DFT results

## surface-hydroxylated m-HfO<sub>2</sub>(001) (7.6 OH_br/nm²), Hf atom (in C3H8HfN; bonded to N, and to 4 O of the surface) of the adsorbed product of the step O-H* + (O)2Hf(NEtMe)2* → (O)3Hf(NEtMe)* + HNEtMe (earlier: Hf(NEtMe)4 binds at O-H and loses NEtMe as HNEtMe, then the grafted group loses NEtMe as HNEtMe to another O-H), surface coverage 0.95 nm⁻²
PBEsol ΔSCF on r2SCAN+rVV10 geometries results
remark: its lab check passed, but had no case like this; its calibration, in a metal, may not carry over; the product may have lower forms; less sure for a transition metal in a compound
binding energy E<sub>b</sub> of the hafnium 4f7/2 level with respect to the vacuum level of the surface without adsorbates (calibrated to one measured line): 20.63 eV

## α-cristobalite SiO2(101) with 4.9 single silanols per nm², band of the bend of HfH bonded to two Cl and two O (mixed with the motion of the slab's own bonds; Si-O stretch of OH bonded to Hf and Si; one mode per cell) at the reacting site after the step O-HfCl3* + H2 → O-HfHCl2* + HCl (earlier: HfCl4 binds at O-H and loses Cl as HCl), 1.6 nm² cell
PBEsol results
remark: such values missed their lab check in r2SCAN+rVV10; the product may have lower forms; less sure, as it couples to atoms that were held
harmonic frequency: 772 cm^-1